DFT results

[PBEsol] Pt4S3Se3Te2 in No. 6, -0.8% uniaxial strain along [010]: average DOS within approximately ±0.4 eV of the Fermi level = 0.243 states/eV per atom, energy difference ΔE with respect to the unstrained lattice = 0.511 meV atom⁻¹, stress along the uniaxial loading direction (positive for tension) = -0.991 GPa